Computed values

Formula & Symmetry & Theory & Remark & Result \\
\hline
tetragonal neodymium oxytelluride & I4/mmm & r2SCAN & 4f levels left out & bandgap pressure coefficient α$_{P}$ 26.9 meV/GPa; calculated band-gap deformation potential dE_g/d ln V -2.08 eV; bulk modulus (K) 77.3 GPa \\
orthorhombic TlHgCl$_{3}$ & Pnma & r2SCAN+rVV10 & - & bandgap pressure coefficient α$_{P}$ -266 meV/GPa; calculated band-gap deformation potential dE_g/d ln V 5.09 eV; calculated hydrostatic deformation potential of the lowest direct gap (dE/d ln V) 5.05 eV; bulk modulus (K) 19.1 GPa \\
Ba9La2S12 & C2/m & r2SCAN+rVV10 & - & bandgap pressure coefficient α$_{P}$ -36.0 meV/GPa; calculated band-gap deformation potential dE_g/d ln V 1.65 eV; bulk modulus (K) 45.7 GPa \\
triclinic Ca$_{2}$CrWO$_{6}$ & P-1 & r2SCAN+U & - & bandgap pressure coefficient α$_{P}$ 0.9 meV/GPa; calculated band-gap deformation potential dE_g/d ln V -0.16 eV; calculated hydrostatic deformation potential of the lowest direct gap (dE/d ln V) -0.28 eV; logarithmic volume derivative of the magnetic moment 0.34; bulk modulus (K) 182 GPa \\
Bi2ScCrO6 & P21/c & r2SCAN+U & - & bandgap pressure coefficient α$_{P}$ 7.5 meV/GPa; calculated band-gap deformation potential dE_g/d ln V -1.33 eV; calculated hydrostatic deformation potential of the lowest direct gap (dE/d ln V) -1.08 eV; logarithmic volume derivative of the magnetic moment 0.20; bulk modulus (K) 178 GPa \\
triclinic C$_{12}$H$_{26}$N$_{6}$O$_{8}$ & P-1 & r2SCAN+rVV10 & - & bandgap pressure coefficient α$_{P}$ -56.8 meV/GPa; calculated band-gap deformation potential dE_g/d ln V 1.02 eV; calculated hydrostatic deformation potential of the lowest direct gap (dE/d ln V) 0.38 eV; bulk modulus (K) 18.0 GPa \\
monoclinic SrBOF$_{3}$ & P2$_{1}$/c & r2SCAN & - & bandgap pressure coefficient α$_{P}$ 198 meV/GPa; calculated band-gap deformation potential dE_g/d ln V -9.72 eV; calculated hydrostatic deformation potential of the lowest direct gap (dE/d ln V) -11.2 eV; bulk modulus (K) 49.0 GPa \\
trigonal KMgRhCl$_{6}$ & P312 & r2SCAN+rVV10 & - & bandgap pressure coefficient α$_{P}$ -12.3 meV/GPa; calculated band-gap deformation potential dE_g/d ln V 0.27 eV; calculated hydrostatic deformation potential of the lowest direct gap (dE/d ln V) -0.03 eV; bulk modulus (K) 21.6 GPa \\